r2SCAN+rVV10+SOC run on C10H14O4Pt [P-1] finished: electron effective mass = 2.49 mₑ